Compound, Space group, Theory, Remark, Bulk over shear modulus, Longitudinal sound speed [km/s], Transverse sound speed [km/s], Mean sound speed [km/s], Debye temperature [K], Minimum lattice thermal conductivity [W/(m K)]
BaIr8P4, I4/m, DFT (r2SCAN), "metallic, and in good metals electrons carry most of the heat", 2.58, 4.92, 2.49, 2.79, 327, 0.85
IrMgLiO₄, Imma, DFT (r2SCAN), -, 1.82, 5.39, 3.04, 3.38, 453, 1.3
CH₈CuN₂O₅P₂, C2/c, r²SCAN+rVV10, -, 2.25, 3.93, 2.08, 2.32, 329, 1.0
ScNi3, R-3m, DFT (r2SCAN), "metallic, and in good metals electrons carry most of the heat", 2.34, 6.08, 3.17, 3.55, 451, 1.3
Ti4MoC4, I4/m, DFT (r2SCAN), "metallic, and in good metals electrons carry most of the heat", 1.50, 8.86, 5.26, 5.83, 776, 2.2
Al₃Ca, P6₃/mmc, DFT (r2SCAN), "metallic, and in good metals electrons carry most of the heat", 1.71, 6.76, 3.87, 4.30, 470, 1.1
Cr3Co3B4, Amm2, DFT (r2SCAN), "metallic, and in good metals electrons carry most of the heat", 1.45, 7.72, 4.63, 5.12, 740, 2.2
Rb2SnO2, P212121, DFT (r2SCAN), -, 1.36, 2.98, 1.82, 2.01, 206, 0.44
NaBiO2, C2/c, DFT (r2SCAN), -, 1.93, 3.38, 1.87, 2.08, 249, 0.64
Hf2MoSi2, P4/mbm, DFT (r2SCAN), "metallic, and in good metals electrons carry most of the heat", 1.54, 5.78, 3.41, 3.78, 441, 1.1
GaCu₃Ca₂Ge₄, P4̄m2, DFT (r2SCAN), "metallic, and in good metals electrons carry most of the heat", 1.98, 4.87, 2.67, 2.98, 341, 0.84
Rh₅V, Cmmm, DFT (r2SCAN), "metallic, and in good metals electrons carry most of the heat", 1.76, 6.48, 3.68, 4.10, 512, 1.4